At the rSCAN level, AlInGa4Te3S3 (Cm) (remark: doubtful: it includes the strain energy of another functional's geometry) shows a ΔE_mix vs. Cm In₂Ga₄Te₃S₃ and Cm Al₂Ga₄Te₃S₃ of -12.92 meV per atom.

At the LDA level, AlLa₂Si (Pmc2₁) shows a density of electronic states g(E) within roughly 0.4 eV on either side of the Fermi level of 0.908 states/eV per atom.

At the HLE17 level, the (100) AlB₂PAs₂ surface (Imm2) (7.0 Å thick film) shows an ionization potential (IP) of 6.7 eV.

According to MS-PBEl, V₃Se₂S₂ (Cm) (remark: doubtful: it includes the strain energy of another functional's geometry) has a ΔE_mix vs. C2/m V₃Se₄ and C2/m V₃S₄ of -38.78 meV per atom.

At the GGA-PBEsol level, cesium auride oxide (P6₃/mmc) shows a computed band gap of 1.4 eV.

According to vdW-DF, the (0001) GaSc₃ surface (P6₃/mmc) (9.8 Å thick film) has a density of electronic states g(E) within roughly 0.2 eV on either side of the Fermi level of 1.579 states/eV per atom.

According to GGA-PBEsol, Mn₂GdSi₂ (I4/mmm) has a heat of formation of -0.7 eV atom⁻¹.

According to AM05, Dion–Jacobson phase Nb₃Sr₂CsO₁₀ has a computed widest DOS gap near the Fermi level E_F of 1.502 eV and a computed E_gap (HOMO-LUMO) of 1.502 eV.

At the r²SCAN level, a substitutional Na impurity at the Ca site in YCaSe₂ (P4/mmm) (1 out of 8) shows a density of electronic states g(E) within roughly 0.4 eV on either side of the Fermi level of 0.274 states/eV per atom.

At the r²SCAN level, the (100) surface of Ta2MoSi2 (P4/mbm) (9.8 Å film) shows a computed band gap of 0.0 eV.

According to rVV10, TiP₂O₆F₂ (P3̄) has a Voigt–Reuss–Hill shear modulus of 25.64 GPa, a Hill-averaged Young's modulus of 59.73 GPa, a c11 of 101.7 GPa, a c12 of -10.95 GPa and a c13 of 21.81 GPa.

At the PET-OMat-S+D3(BJ) (machine-learned potential) level, a substitutional Cd impurity at the Na site (7-fold site) in PdNa₂S₂ (Cmc2₁) (1 out of 12) shows a ΔE_sub of 1.3 eV.